Calculated properties

WS2O (space group P6/mmm) by vdW-DF2 (remark: doubtful: it includes the strain energy of another functional's geometry) -> energy of mixing from WO3 and WS3 in the P6/mmm structure -33.92 meV/atom